Computed values

rev-vdW-DF2 gives the band of the In-C stretch of CH3 bonded to In (one mode per cell) at the reacting site after the step InMe3 → InMe2* + Me* on pristine Mo(110) slab (1.1 nm² cell) (remark: not checked against measurements; the product may have lower forms) an infrared intensity (per cell, field normal to the surface) of 7.0 km/mol. r2SCAN on PBEsol geometries gives randomly placed B atoms on Al sites in NiAl in Pm-3m (6.1 per 100 lattice sites, or 12% of the Al sites) (remark: many defects may have changed form on relaxing) a density of states at the Fermi level of 0.37 states/(eV atom). r²SCAN gives interstitial H near the SiO2/4H-SiC interfaces on both polar faces (model 3) (2.3 Å into the 4H-SiC from interface 2, the C face, (000-1), of 4H-SiC against SiO2, bonded to 1 C at charge +1, bonded to 3 Si at charge -1) (remark: one site in one model; shallow levels aren't counted; its depth differs with its charge) a stable charge with the Fermi level at the VBM of 4H-SiC of 1 e and a stable charge with the Fermi level at the CBM of 4H-SiC of -1 e. HSE06 gives aluminum and tungsten co-doped tetragonal-phase HfO2 (P42/nmc), at 6.25% and 3.12% of cation sites, respectively (stress-free, one quasi-random Hf29Al2WO64 cell) (remark: not checked against measurements; the tetragonal cell is distorted, and is tetragonal only on average) a mean optical permittivity of 4.34.